First-principles data

formula	case	functional	remark	result
conversion of aqueous [Sr(H<sub>2</sub>O)<sub>9</sub>]²⁺ to [Sr(NO<sub>3</sub>)(H<sub>2</sub>O)<sub>8</sub>]⁺ by uptake of NO<sub>3</sub>⁻ and loss of H<sub>2</sub>O	ligand, in any protonation state: nitrate	PBE0-D3(BJ)/SMD//B3LYP-D4 with 12 explicit outer waters	the same calculation in ωB97M-V/SMD missed its lab check; the method's mean absolute error on like measurements is 2.2 log units	binding constant expressed as log10 K at 25 °C 1.6
aqueous equilibrium [GaCl5]²⁻ + Cl⁻ ⇌ [GaCl6]³⁻	-	LC-ωPBE-D3(BJ)/SMD//B3LYP-D4 with no outer waters	the same calculation in ωB97M-V/SMD missed its lab check; the method's mean absolute error on like measurements is 8.8 log units	binding constant expressed as log10 K at 25 °C -11.3
aqueous equilibrium [Cr(H2O)6]³⁺ + C2H4O7P2⁴⁻ ⇌ [Cr(C2H4O7P2)(H2O)4]⁻ + 2 H2O	ligand, in any protonation state: 1-hydroxyethane-1,1-diphosphonate	PBE0-D3(BJ)/SMD//B3LYP-D4 with 12 explicit outer waters	the same calculation in ωB97M-V/SMD missed its lab check; the method's mean absolute error on like measurements is 2.2 log units	binding constant expressed as log10 K at 25 °C 22.4
anation of aqueous [PbCl<sub>2</sub>(H<sub>2</sub>O)] by Cl⁻ to give [PbCl<sub>3</sub>]⁻ and H<sub>2</sub>O	-	ωB97M-V/SMD//B3LYP-D4 with no outer waters	this method missed its lab check; the method's mean absolute error on like measurements is 8.1 log units	binding constant expressed as log10 K at 25 °C 6.6; standard Gibbs free energy of reaction at 25 °C -37.7 kJ mol⁻¹
displacement of H<sub>2</sub>O from [Ru(H<sub>2</sub>O)<sub>6</sub>]³⁺ by C<sub>3</sub>H<sub>4</sub>N<sub>2</sub> to form [Ru(C<sub>3</sub>H<sub>4</sub>N<sub>2</sub>)(H<sub>2</sub>O)<sub>5</sub>]³⁺ in aqueous solution	ligand, in any protonation state: imidazole	ωB97M-V/SMD//B3LYP-D4 with no outer waters	this method missed its lab check; the method's mean absolute error on like measurements is 8.1 log units	binding constant expressed as log10 K at 25 °C 12.0; standard Gibbs free energy of reaction at 25 °C -68.3 kJ mol⁻¹
displacement of one H<sub>2</sub>O from aqueous [Al(H<sub>2</sub>O)<sub>6</sub>]³⁺ by C<sub>4</sub>H<sub>4</sub>O<sub>4</sub>²⁻ to form [Al(C<sub>4</sub>H<sub>4</sub>O<sub>4</sub>)(H<sub>2</sub>O)<sub>5</sub>]⁺	ligand, in any protonation state: succinate	ωB97M-V/SMD//B3LYP-D4 with 12 explicit outer waters plus a DLPNO-CCSD(T) correction found without them	the same calculation in ωB97M-V/SMD missed its lab check; the method's mean absolute error on like measurements is 2.3 log units	binding constant expressed as log10 K at 25 °C 5.6
[Cr(H<sub>2</sub>O)<sub>6</sub>]^3+ + C<sub>2</sub>H<sub>6</sub>O<sub>7</sub>P<sub>2</sub>^2- = [Cr(C<sub>2</sub>H<sub>6</sub>O<sub>7</sub>P<sub>2</sub>)(H<sub>2</sub>O)<sub>4</sub>]^+ + 2 H<sub>2</sub>O (aqueous)	ligand, in any protonation state: 1-hydroxyethane-1,1-diphosphonate	PBE0-D3(BJ)/SMD//B3LYP-D4 with 12 explicit outer waters	the same calculation in ωB97M-V/SMD missed its lab check; the method's mean absolute error on like measurements is 2.2 log units	binding constant expressed as log10 K at 25 °C 11.2
the aqueous equilibrium [Al(C2H3O2)(H2O)5]²⁺ + C2H3O2⁻ ⇌ [Al(C2H3O2)2(H2O)4]⁺ + H2O	ligand, in any protonation state: acetate	LC-ωPBE-D3(BJ)/SMD//B3LYP-D4 with no outer waters	the same calculation in ωB97M-V/SMD missed its lab check; the method's mean absolute error on like measurements is 8.8 log units	binding constant expressed as log10 K at 25 °C 10.6
aqueous complex formation ([Cu(H<sub>2</sub>O)<sub>6</sub>]^2+ + C<sub>2</sub>H<sub>4</sub>NO<sub>2</sub>^- = [Cu(C<sub>2</sub>H<sub>4</sub>NO<sub>2</sub>)(H<sub>2</sub>O)<sub>3</sub>]^+ + 3 H<sub>2</sub>O)	ligand, in any protonation state: acetohydroxamate	r²SCAN-D4/SMD//B3LYP-D4 with 12 explicit outer waters	the same calculation in ωB97M-V/SMD missed its lab check; the method's mean absolute error on like measurements is 1.9 log units	binding constant expressed as log10 K at 25 °C 10.8
aqueous equilibrium [ZrF6]²⁻ + F⁻ ⇌ [ZrF7]³⁻	-	r²SCAN-D4/SMD//B3LYP-D4 with 12 explicit outer waters	the same calculation in ωB97M-V/SMD missed its lab check; the method's mean absolute error on like measurements is 1.9 log units	binding constant expressed as log10 K at 25 °C -4.8
reaction of [Co(NH<sub>2</sub>OH)(H<sub>2</sub>O)<sub>5</sub>]²⁺ with NH<sub>2</sub>OH in water to give [Co(NH<sub>2</sub>OH)<sub>2</sub>(H<sub>2</sub>O)<sub>4</sub>]²⁺ and H<sub>2</sub>O	ligand, in any protonation state: hydroxylamine	r²SCAN-D4/SMD//B3LYP-D4 with 12 explicit outer waters	the same calculation in ωB97M-V/SMD missed its lab check; the method's mean absolute error on like measurements is 1.9 log units	binding constant expressed as log10 K at 25 °C 3.2
displacement of H<sub>2</sub>O from [Cr(H<sub>2</sub>O)<sub>6</sub>]³⁺ by C<sub>2</sub>H<sub>3</sub>N<sub>3</sub> to form [Cr(C<sub>2</sub>H<sub>3</sub>N<sub>3</sub>)(H<sub>2</sub>O)<sub>5</sub>]³⁺ in aqueous solution	ligand, in any protonation state: 1,2,4-triazole	ωB97M-V/C-PCM//B3LYP-D4 with no outer waters	the same calculation in ωB97M-V/SMD missed its lab check	binding constant expressed as log10 K at 25 °C 6.6